cyclo[CCCH2CH2CCCHCH]_ads → cyclo[CCCH2CHCCCHCH]_ads + H_ads at the iridium (100) surface was studied in harmonic transition-state theory on RPBE//rev-vdW-DF2, where its log10 kf(200 °C) in s⁻¹ equals 3.3, its log10 kf(300 °C) in s⁻¹ equals 5.0, its log10 kf(400 °C) in s⁻¹ equals 6.2 and its common logarithm of the rate constant of the back reaction in s⁻¹ per site, at 300 °C and unit coverages equals 4.3. Within harmonic transition-state theory on RPBE//rev-vdW-DF2, the reaction RuO(chd)* → Ru(chd)* + O* on Ru(10-15) precovered with 11.8 O per nm² (1.35 nm² cell, chd: 1,3-cyclohexadiene) (remark: the layer rearranges into a higher form than its reference, and a lower one may exist; an adsorbed state may be short-lived; the search may have missed a lower arrangement of the layer; may be too fast, as any rise to the separated fragments isn't counted) is found to have a log10 kf(200 °C) in s⁻¹ of 11.7, a log10 kf(300 °C) in s⁻¹ of 11.9 and a log10 kf(400 °C) in s⁻¹ of 12.0. BF* + * → B* + F* on Rh(100), with * a surface site was studied in harmonic transition-state theory on rev-vdW-DF2 (remark: this method missed its lab check on barriers), where its log10 kf(200 °C) in s⁻¹ equals -5.3, its log10 kf(300 °C) in s⁻¹ equals -2.1, its log10 kf(400 °C) in s⁻¹ equals 0.1 and its common logarithm of the rate constant of the back reaction in s⁻¹ per site, at 300 °C and unit coverages equals 6.3. the reaction NH3* + F* → NH2* + HF* on Mo(321) precovered with 10.8 F per nm² (1.11 nm² cell) was studied in harmonic transition-state theory on r²SCAN+rVV10//rev-vdW-DF2 (remark: the same calculation in rev-vdW-DF2 missed its lab check on clean surfaces' barriers; a lower minimum lies just before the saddle), where its log10 of the forward rate constant in site⁻¹ s⁻¹ at 200 °C and unit coverages equals 3.1, its log10 of the forward rate constant in site⁻¹ s⁻¹ at 300 °C and unit coverages equals 4.7 and its log10 of the forward rate constant in site⁻¹ s⁻¹ at 400 °C and unit coverages equals 5.9. dissociation of adsorbed Al(N(CH3)2)(ethylcyclopentadienyl) into adsorbed Al(ethylcyclopentadienyl) and adsorbed N(CH3)2 on the Al/Ru-terminated (110) surface of RuAl was studied in harmonic transition-state theory on rev-vdW-DF2 (remark: this method missed its lab check on barriers; an adsorbate's ring lies on the surface, and has nearly left its metal), where its log10 kf(200 °C) in s⁻¹ equals 3.8, its log10 kf(300 °C) in s⁻¹ equals 5.6 and its log10 kf(400 °C) in s⁻¹ equals 6.8.